Calculated properties

Formula	System	Functional	Remark	Segregation energy from its most stable site in bulk Rh (negative if bound) (most stable site) [eV]
Ag solute at the Σ9 (221)[1-10] STGB in fcc Rh	1.15 solute atoms per nm²	r2SCAN	this method missed its lab check	-0.35